Computed values

| crystal | system | functional | remark | result |
|---|---|---|---|---|
| amorphous SiBCN with 8% H (modelled as Si28B24N54C8H10) | reaction B-C + CH3OH → B-OCH3 + H-C of one molecule with one B-C bond, at one 1.65 Å bond picked for a low transition state, with the attacked B bonded to 2 N and 1 C, and the leaving C to 3 B and 1 Si at angles of 103°, 113° and 117° to the bond, before the molecule comes | r2SCAN+rVV10 | the glass is a bond-switching model | Bader charge on B at the site of attack 2.12 e; Bader charge on the leaving C atom -2.61 e |
| BPSG with an atomic ratio B:P:Si = 3:2:14 (modeled as Si28B6P4O75) | reaction B-O + HBr → B-Br + H-O of one molecule with one B-O bond, at one 1.37 Å bond picked for a low transition state, with the attacked B bonded to 3 O, and the leaving O to 1 B and 1 Si at an angle of 118° to the bond, with the molecule beside it, before it reacts | r2SCAN+rVV10 | the glass is a bond-switching model | Bader charge on B at the site of attack 2.41 e; Bader charge on the leaving O atom -1.62 e; atoms-in-molecules (AIM) net charge of the molecule's bromine -0.13 e; net Bader charge on the transferring H 0.16 e |